crystal, space group, case, functional, remark, result, measured
tetragonal Co7Fe, P4/mmm, -, PBEsol+DMFT, -, maximum PM-phase persistent d-shell moment 1.913 Bohr magnetons; largest instantaneous d-shell magnetic moment 2.443 Bohr magnetons, -
NiO2, Fm-3m, -, MS0, doubtful: it includes the strain energy of another functional's geometry, enthalpy of formation -0.29 eV per atom, -
tetragonal Ni5Pt2Co, I4/mmm, -, DFT-PBEsol, -, lattice constant a 3.696 Å; c 13.71 Å; calculated density 13.17 g/cm^3; mean distance to the closest neighbouring atom 2.473 Å; min. Pt–1NN distance 2.602 Å; distance from platinum to the furthest atom in its first coordination sphere 2.625 Å, -
triclinic C2H7N3S2, P-1, -, rVV10, -, G_VRH 10.61 GPa; Young's modulus E in the Hill approximation 27.71 GPa; Hill-averaged Poisson ratio 0.306, -
rhombohedral Be3CdS3Te, R3m, -, DFT-PBEsol, without LO-TO splitting, highest-frequency Γ mode without LO–TO splitting 571 cm-1, -
triclinic Zn2Be2HgSTe4, P1, -, B1WC, -, calculated Eg 2.39 eV, -
rhombohedral Al4AuNi2, R-3m, -, hybrid DFT (HSE06), doubtful: it includes the strain energy of another functional's geometry, enthalpy of formation -0.41 eV per atom, -
orthorhombic Cd2KF5, Immm, -, PET-MAD-S 1.6 (machine-learned potential), -, bulk elastic modulus 65 GPa, -
YSc2As3, I4/mmm, -, SevenNet-l3i5 (machine-learned potential), -, enthalpy of formation -1.41 eV per atom, -
HfPd6Al, Cmmm, P4/mmm order, DFT (r2SCAN), -, cell volume per atom 15.2 Å^3/atom, -
orthorhombic SnCd5Ca5Li, Imm2, -, hybrid DFT (HSE06), -, enthalpy of formation -0.35 eV per atom, -
Li2RuO3, Immm, -, hybrid DFT (HSE06), -, magnetization M 0.33 μB/atom, -
TaTi2S2Se4, Cm, on the lattice of TaSn2S2Se4, PBEsol+SOC, -, magnetization M 0.11 μB/atom, -
hexagonal TiHfAsP, P63mc, -, OFR2, -, average DOS within approximately ±0.2 eV of the Fermi level 0.306 states/eV per atom, -
rhombohedral Cu4AgRu2, R3m, -, DFT (r2SCAN), -, cell volume per atom 13.1 Å^3/atom, -
ZrPd, P4/nmm, -, DFT (r2SCAN), -, Debye temperature from elastic wave velocities 297.0 K, -
monoclinic Ag2Mn3Ru, Pm, -, GAM, -, magnetization M 0.66 μB/atom, -
monoclinic Al3In2N5, C2/m, -, evGW@r2SCAN, -, calculated min. direct gap 3.570 eV, -
tetragonal Ga4Ni5Mn, P4/mmm, at the lattice parameters of MnNi5Al4, DFT-PBEsol, -, mean distance to the closest neighbouring atom 2.473 Å; Ga-site bond length averaged over the 8 nearest neighbours 2.481 Å, -
NaAuC2, P4/mmm, -, DFT-PBEsol, -, calculated Eg 0.93 eV, -
famatinite-type Cu3SbSe4, -, -, rSCAN, -, calculated Eg 0.00 eV, band gap 0.3 eV
tetragonal NiCu3Ti12, I4/mmm, "ε_[110] = -1%, uniaxial", optB88-vdW, -, calculated Eg 0.00 eV, -
AgIn5, Cmmm, -, TM, -, average DOS within approximately ±0.2 eV of the Fermi level 0.431 states/eV per atom, -
cubic NbAlSr2O6, Fm-3m, "ε_[111] = +3.6%, uniaxial", GLLB-SC, -, calculated min. direct gap 5.399 eV, -
rhombohedral As6WO12, R-3, -, DFT (r2SCAN), -, cell volume per atom 15.3 Å^3/atom, -
Tl2SnH5F, I4mm, -, optPBE-vdW, -, calculated min. direct gap 1.892 eV, -
Ga4NP2As, P3m1, on the lattice of Al4NP2As, hybrid DFT (HSE06), -, calculated Eg 0.00 eV, -
C3H9Br2IS, C2/c, -, DFT-PBEsol, doubtful, hole eff. mass (directional harmonic avg.) 3.796 m_0, -
tetragonal MnTiTe8, P422, -, DFT-PBEsol, -, magnetization M 0.20 μB/atom, -
rhombohedral Ni3PtBa2, R-3m, "ε_[0001] = -1%, uniaxial", BEEF-vdW, -, calculated Eg 0.00 eV, -
Ti5Mn4Cu, P4/mmm, -, DFT-PBEsol, -, calculated Eg 0.00 eV, -
NiAs-type BaO, P63/mmc, -, DFT (r2SCAN), -, calculated density 6.203 g/cm^3; mean distance to the closest neighbouring atom 2.741 Å; lattice constant a 3.785 Å; c 6.615 Å; Ba-site bond length averaged over the 6 nearest neighbours 2.741 Å, "BaO (rock salt, Fm-3m): density 5.992 g/cm³ (298 K, X-ray density)"